Calculated properties

When Sr5Ti4O13 in the Ruddlesden-Popper structure with 4 substitutional Ca on the Sr sublattice per 2-formula-unit cell (lowest arrangement found, stress-free, space group C2221, the ideal Ruddlesden-Popper cell's axes a ≤ b) is calculated with PBEsol on r2SCAN+rVV10 geometries (remark: not checked against measurements), the mean Born dynamical charge of titanium in the a direction is 7.09 e, the average Ti Born charge Z* parallel to b is 7.09 e, the mean Z*cc(Ti) is 6.43 e, the mean Born dynamical charge of oxygen in the a direction is -3.13 e, the average O Born charge Z* parallel to b is -3.13 e and the mean Z*cc(O) is -2.98 e.
We ran DFT (PBEsol) on Sr-doped polar orthorhombic HfO2 (Pca2₁) with Sr on 6.25% of cation sites and charge-compensating vacancies on 3.12% of O sites ((111) film at 0% biaxial strain, one quasi-random Hf30Sr2O62 cell, uniform polarization reversal with oxygen crossing the cation planes, through Pbcm) (remark: not checked against measurements) and found that its barrier height for polarization switching is 144.6 meV per formula unit, its E_reversed − E_initial (dopants fixed in place) is 0.0 meV per formula unit and its c-axis spontaneous polarization, half the polarization change on switching is 63.3 μC/cm2.
We ran PBEsol on HSE06 geometries on the (Ta_Hf–Ba_Hf) defect complex in baddeleyite-type HfO2 (charge 0, spin 1/2, about C1 symmetry, nucleus: O with 1 O at 2.04 Å and 4 Hf at 2.13 to 2.77 Å, with the most spin) (remark: this charge is never the stable one) and found that its ¹⁷O hyperfine coupling (Axx + Ayy + Azz)/3 is -61.3 MHz, its anisotropic part b of the ¹⁷O hyperfine interaction (A∥ = a_iso + 2b) is -75.8 MHz, its ¹⁷O quadrupole coupling constant is -6.14 MHz and its local spin population from Voronoi analysis is 0.473 electrons.
We ran r2SCAN+rVV10 on Cl adsorbed on clean Co(0001), coverage 14.3 nm⁻² (0.63 nm² cell) (remark: a rebuilt layer, which a real surface needn't reach) and found that its pre-modification mean Bader charge of surface Co that becomes bonded to 1 added Cl is -0.02 e, its mean Bader charge of surface Co bonded to 1 added Cl, after modification is 0.23 e, its average backbond length to Co before the modification for surface Co bound to 1 of the added Cl (intact backbonds only) is 2.441 Å and its mean bond distance from surface Co carrying 1 added Cl to its back-bonded Co neighbours, intact bonds, after modification is 2.455 Å.
We ran r2SCAN ΔSCF on r2SCAN+rVV10 geometries on a surface O atom (bonded to H and Sn, and to In of the adsorbate; donating an H bond to O; 0.1 Å above the adsorbate-free surface's top heavy atom) beside the adsorbed product of the step O-InMe2* + H2O → O-InMe(OH)* + CH4 (earlier: InMe3 binds at O-H and loses Me as CH4) on hydroxylated SnO2(110) surface of rutile carrying 4.7 terminal plus 4.7 bridging OH per nm² (coverage 0.78 per nm²) (remark: its lab check passed, but had no case like this; the product may have lower forms) and found that its EB(O 1s) (adsorbate-free surface E_vac = 0, calibrated to one experimental line) is 537.41 eV, its O 1s chemical shift referenced to the substrate's own O 1s line is 1.40 eV, its initial-state contribution to the substrate-referenced oxygen 1s binding-energy shift is 0.47 eV and its ΔBE_final(O 1s) vs. substrate peak is 0.93 eV.
When the reaction SiH2I2* → SiH2I* + I* on Si-terminated tetragonal WSi2(112) precovered with 6.4 Br per nm² (1.24 nm² cell) is calculated with harmonic transition-state theory on optB88-vdW//rev-vdW-DF2 (remark: the same calculation in rev-vdW-DF2 missed its lab check on clean surfaces' barriers; the layer has a lower arrangement that the search missed; the surface itself rearranges; the layer rearranges into a higher form than its reference, and a lower one may exist), the decadic logarithm of the reactive sticking coefficient at 300 °C in the absence of blocking by the layer is -16.6.
When SiHCl2 adsorbed on Si-terminated NiSi2(111) precovered with 1.7 PF3 per nm² (1.15 nm² cell) is calculated with RPBE//rev-vdW-DF2 (remark: the same calculation in rev-vdW-DF2 missed its lab check on clean surfaces; an adsorbed state may be short-lived), the E_form (ref. HCl(g), SiH4(g), H2(g)) is -1.77 eV and the shift in adsorption energy vs. the clean surface (positive if weaker) is -0.12 eV.
We ran HSE06 hybrid DFT on an As vacancy complexed with H near the interface of coherently strained In0.5Ga0.5As on InP(001) (0.8 Å into the In0.5Ga0.5As from interface 1) (remark: one site in one model; not checked against measurements) and found that its Eb(H) at constant q = +1 (vs. free H atom, Eb > 0 means bound) is 1.96 eV, its Eb(H) at constant q = 0 (vs. free H atom, Eb > 0 means bound) is 2.80 eV, its Eb(H) at constant q = -1 (vs. free H atom, Eb > 0 means bound) is 2.52 eV, its Eb(H) at constant q = -2 (vs. free H atom, Eb > 0 means bound) is 2.59 eV, its energy released on binding a free H atom with the Fermi level in the middle of the In0.5Ga0.5As band gap is 2.37 eV and its binding energy relative to an isolated H atom with the Fermi level at the conduction band minimum of In0.5Ga0.5As (positive = bound) is 2.63 eV.
When an O atom (bonded to 3 Al at 1.76 to 1.90 Å; 3.4 Å from the defect's centre; 3.4 Å into the amorphous Al2O3 from the interface) at an O vacancy (charge 0; 2.1 Å into the amorphous Al2O3 from the interface) in a stack of a-Al2O3-coated a-In3GaZn2O8 is calculated with PBEsol ΔSCF on HSE06 geometries (remark: atoms' shifts narrowly missed their lab check; one small model of the interface), the O 1s binding energy shift with respect to the same atom without the defect is -0.02 eV, the O 1s binding-energy shift excluding final-state screening, vs. the same atom with no defect is 0.03 eV and the final-state term of ΔEB(O 1s) relative to the same atom in the defect-free model is -0.05 eV.
When the transition state of the gas-phase ligand exchange Rh(EtCp)(chd) + AlCl3 → Rh(chd)Cl + Al(EtCp)Cl2 (singlet path, step 1 of 2; chd: 1,3-cyclohexadiene) is calculated with ωB97X-D3(BJ), the Al–C distance (bond formed in the reaction) is 2.04 Å and the bond order (Mayer) of the Al–C bond formed on going from reactants to products is 0.76.
When O on C's site with added H near the interface of nitrided SiO2 on the polar faces of 4H-SiC (6.8 Å into the 4H-SiC from interface 1, the Si face, (0001), of 4H-SiC against nitrided SiO2) is calculated with HSE06 hybrid DFT (remark: one site in one model; the passivant doesn't stay bonded at the defect; not checked against measurements), the passivation reaction energy Er w.r.t. H2 molecules, with the Fermi energy at the centre of the 4H-SiC band gap (negative values exothermic) is 0.47 eV.
We ran DFT (PBEsol) on polar orthorhombic (Pca21) Hf0.25Zr0.75O2 with Mg on 3.12% of the cation sites and compensating vacancies on 1.56% of the O sites (stress-free, one quasi-random Zr24Hf7MgO63 cell, uniform polarization reversal through the tetragonal structure) (remark: the same calculation in r2SCAN+rVV10 missed its lab check; real films switch at far lower fields) and found that its intrinsic coercive field from the maximum slope of the switching path, forward is 9.9 MV/cm and its intrinsic coercive field from max. dE/dP along the path, backward switching is 8.1 MV/cm.